Computed values

Task: estimate the r2SCAN+U result for KMnHP3O10 [P-1].
Answer: elastic modulus c$_{24}$ 0.0 GPa, elastic modulus c$_{25}$ -1.0 GPa, elastic modulus c$_{26}$ -1.0 GPa, elastic modulus c$_{34}$ 15.6 GPa, elastic modulus c$_{35}$ -15.8 GPa and elastic modulus c$_{36}$ -9.3 GPa

Task: estimate the r2SCAN+U result for K3Cu2NiF9 [P-3m1].
Answer: average volume per atom 13 Å^3/atom